Simulation summary

tetragonal ordered GaP0.6As0.4 [I-4m2, tetragonal]
functional: PET-OMAD-S (machine-learned potential)
E_form: -0.4 eV per atom

antiperovskite Cu3PdN
functional: PBEsol
N(E) within ~0.2 eV of EF: 0.113 states/eV per atom

monoclinic IrCoNi2Si4 [Pm, monoclinic]
functional: r2SCAN
remark: doubtful: it includes the strain energy of another functional's geometry
E_form: -0.5 eV per atom

ZrSnSe4, 2D slab, uniaxial strain of +1.2% in the sheet plane, transverse to the shortest primitive vector
functional: PBEsol
N(E) within ~0.2 eV of EF: 0.196 states/eV per atom
ΔE vs. the undeformed cell: 0.835 meV/atom
uniaxial membrane stress (negative in compression): 0.601 N/m